DFT results

RPBE ΔSCF on r²SCAN+rVV10 geometries run on bare RuAl (110) substrate, surface Ru atom (bonded to 6 Al and 4 Ru, and to N of the adsorbate; 0.2 Å above the adsorbate-free surface's top heavy atom) beside intact adsorbed HNEt2, coverage = 1.00/nm2 (remark: its lab check passed, but had no case like this; its calibration, in a metal, may not carry over) finished: Ru 3d5/2 core-level binding energy relative to EF (calibrated against one experimental peak) = 278.85 eV
RPBE ΔSCF on r²SCAN+rVV10 geometries run on Ru(0001)-p(2×2)-O (θ = 1/4, hcp sites), surface Ru atom (bonded to H, O and 9 Ru; 1.1 Å below the adsorbate-free surface's top heavy atom; one of 3 alike) beside reacted SiHMe3 (split into C3H9Si (on O) and H (on Ru)), coverage = 0.99/nm2 (remark: its lab check passed, but had no case like this; other products may be lower) finished: Ru 3d5/2 core-level binding energy relative to EF (calibrated against one experimental peak) = 280.05 eV, Ru 3d5/2 chemical shift referenced to the substrate's own Ru 3d5/2 line = 0.06 eV